r2SCAN predicts that the (100) surface of TiV5 (Cmmm) (4.3 Å film) has an average nearest-neighbour interatomic distance of 2.400 Å, a film thickness measured between the outermost atomic centers of 2.208 Å and a shortest interatomic distance of 2.334 Å.

HSE06 gives the (1 0 0) face of BiInSe$_{3}$ (Pnma, No. 62) (d$_{slab}$ = 14.7 Å) an average nearest-neighbour interatomic distance of 2.677 Å, a film thickness measured between the outermost atomic centers of 19.38 Å and a shortest interatomic distance of 2.605 Å.

r2SCAN predicts that the (1 0 0) face of TiNb$_{3}$C$_{2}$N$_{2}$ (I4/mmm, No. 139) (d$_{slab}$ = 8.8 Å) has an average nearest-neighbour interatomic distance of 2.101 Å, a film thickness measured between the outermost atomic centers of 6.921 Å and a shortest interatomic distance of 1.990 Å.

r2SCAN predicts that the (100) surface of HfPtNiZn (I-4m2) (7.9 Å film) has an average nearest-neighbour interatomic distance of 2.636 Å, a film thickness measured between the outermost atomic centers of 6.335 Å and a shortest interatomic distance of 2.544 Å.

r2SCAN gives the (1 0 0) face of ordered In$_{0.8}$Al$_{0.2}$As (I$\bar{4}$, No. 82) (d$_{slab}$ = 4.7 Å) an average nearest-neighbour interatomic distance of 2.612 Å, a film thickness measured between the outermost atomic centers of 3.721 Å and a shortest interatomic distance of 2.489 Å.

r2SCAN predicts that the (0 0 1) face of Nb$_{6}$Mo$_{5}$Rh (Immm, No. 71) (d$_{slab}$ = 13.5 Å) has an average nearest-neighbour interatomic distance of 2.728 Å, a film thickness measured between the outermost atomic centers of 11.24 Å and a shortest interatomic distance of 2.687 Å.

r2SCAN predicts that the (1 0 0) face of La$_{3}$B$_{2}$N$_{4}$ (Immm, No. 71) (d$_{slab}$ = 3.6 Å) has an average nearest-neighbour interatomic distance of 1.781 Å, a film thickness measured between the outermost atomic centers of 3.329 Å and a shortest interatomic distance of 1.473 Å.

PBEsol predicts that a (100) thin film of Y$_{2}$Zn$_{2}$Al (thickness t ≈ 10 Å (ordered-cell indices), Sc substitution at the outermost Y sites) has an average nearest-neighbour interatomic distance of 2.692 Å, a separation of the outermost nuclei along the surface normal of 8.721 Å and a nearest-neighbor distance between a substituted site and the rest of the film of 2.773 Å.

r2SCAN gives the (1 0 0) face of AuCuZn$_{2}$ (Pmmn, No. 59) (d$_{slab}$ = 6.6 Å) an average nearest-neighbour interatomic distance of 2.624 Å, a film thickness measured between the outermost atomic centers of 4.610 Å and a shortest interatomic distance of 2.602 Å.

r2SCAN predicts that the (1 1 0) face of IrPdCuGa (F$\bar{4}$3m, No. 216) (d$_{slab}$ = 6.3 Å) has an average nearest-neighbour interatomic distance of 2.550 Å, a film thickness measured between the outermost atomic centers of 4.411 Å and a shortest interatomic distance of 2.507 Å.

PBEsol gives the (1 0 1) face of Fe$_{8}$Si (I4/mmm, No. 139) (d$_{slab}$ = 12.5 Å) an average nearest-neighbour interatomic distance of 2.378 Å, a film thickness measured between the outermost atomic centers of 12.26 Å and a shortest interatomic distance of 2.351 Å.

r2SCAN predicts that the (1 0 0) face of BaFeRhP$_{2}$ (I$\bar{4}$m2, No. 119) (d$_{slab}$ = 7.7 Å) has an average nearest-neighbour interatomic distance of 2.453 Å, a film thickness measured between the outermost atomic centers of 6.640 Å and a shortest interatomic distance of 2.200 Å.

r2SCAN predicts that the (10$\bar{1}$0) face of Hf$_{3}$Zr$_{3}$GaBi$_{2}$ (P$\bar{6}$2m, No. 189) (d$_{slab}$ = 6.6 Å) has an average nearest-neighbour interatomic distance of 2.805 Å, a film thickness measured between the outermost atomic centers of 4.734 Å and a shortest interatomic distance of 2.665 Å.

r2SCAN gives the (1 0 0) face of RhCu$_{3}$ (I4/mmm, No. 139) (d$_{slab}$ = 7.3 Å) an average nearest-neighbour interatomic distance of 2.525 Å, a film thickness measured between the outermost atomic centers of 5.462 Å and a shortest interatomic distance of 2.514 Å.

r2SCAN gives the (110) surface of WRh (P4/mmm) (5.8 Å film) an average nearest-neighbour interatomic distance of 2.684 Å, a film thickness measured between the outermost atomic centers of 3.734 Å and a shortest interatomic distance of 2.677 Å.

PBEsol gives a (001) film of Ti2TaNb8 (about 12 Å thick (on the ordered crystal's own axes), with Sc for the outermost Nb) an average nearest-neighbour interatomic distance of 2.707 Å, a separation of the outermost nuclei along the surface normal of 11.89 Å and a nearest-neighbor distance between a substituted site and the rest of the film of 2.870 Å.

r2SCAN gives the (0 0 1) face of BaPtGe (P2$_{1}$3, No. 198) (d$_{slab}$ = 10.1 Å) an average nearest-neighbour interatomic distance of 2.642 Å, a film thickness measured between the outermost atomic centers of 8.719 Å and a shortest interatomic distance of 2.386 Å.

HSE06 gives the (1 0 0) face of silver indium sulfide (Pna2$_{1}$, No. 33) (d$_{slab}$ = 7.0 Å) an average nearest-neighbour interatomic distance of 2.416 Å, a film thickness measured between the outermost atomic centers of 5.231 Å and a shortest interatomic distance of 2.392 Å.

r2SCAN gives the (0 0 1) face of Nb$_{2}$W$_{2}$Mo$_{3}$ (C2/m, No. 12) (d$_{slab}$ = 14.1 Å) an average nearest-neighbour interatomic distance of 2.662 Å, a film thickness measured between the outermost atomic centers of 12.84 Å and a shortest interatomic distance of 2.515 Å.

HSE06 gives the (0 1 0) face of CsPdCl$_{3}$ (Ibam, No. 72) (d$_{slab}$ = 13.6 Å) an average nearest-neighbour interatomic distance of 2.535 Å, a film thickness measured between the outermost atomic centers of 12.53 Å and a shortest interatomic distance of 2.275 Å.

r2SCAN gives the (100) surface of Ti2C (Pnma) (5.0 Å film) an average nearest-neighbour interatomic distance of 2.072 Å, a film thickness measured between the outermost atomic centers of 3.841 Å and a shortest interatomic distance of 2.016 Å.

PBEsol predicts that a (010) film of InAuZrTe3 (about 8 Å thick (on the ordered crystal's own axes), with Hg for the outermost In) has an average nearest-neighbour interatomic distance of 2.856 Å, a separation of the outermost nuclei along the surface normal of 7.980 Å and a nearest-neighbor distance between a substituted site and the rest of the film of 3.488 Å.

PBEsol gives the (0 1 0) face of MnIr$_{5}$ (Cmmm, No. 65) (d$_{slab}$ = 5.7 Å) an average nearest-neighbour interatomic distance of 2.601 Å, a film thickness measured between the outermost atomic centers of 3.559 Å and a shortest interatomic distance of 2.601 Å.

r2SCAN predicts that the (110) surface of LaYGa2 (P4/mmm) (20.5 Å film) has an average nearest-neighbour interatomic distance of 3.108 Å, a film thickness measured between the outermost atomic centers of 18.48 Å and a shortest interatomic distance of 3.038 Å.